Calculated properties

Formula; Space group; Theory; ΔH_f [eV/atom]
RbLiZrS3; P21/m, no. 11; r²SCAN; -1.7